Calculated properties

formula	system	functional	remark	result
the reaction 1/2 [RhCl(CO)2]2(g) + HCHO(g) → Rh(s) + 3 CO(g) + 1/2 H2(g) + HCl(g)	-	rev-vdW-DF2	this method missed its lab check, putting depositions too far uphill	Gibbs reaction energy at 200 °C, all gases at 1 bar each -0.15 eV; Gibbs reaction energy at 300 °C, all gases at 1 bar each -0.56 eV
reaction Ru(Me-amd)2(CO)2(g) + SiH4(g) → Ru(s) + SiH3N(C(CH3)(NCH3))(CH3)(g) + CH3NHCHCH2(g) + CH2NH(g) + 2 CO(g)	Me-amd: N,N'-dimethylacetamidinate	r2SCAN+rVV10//rev-vdW-DF2	this method missed its lab check, putting depositions too far uphill	Gibbs reaction energy at 300 °C, all gases at 1 bar each 0.00 eV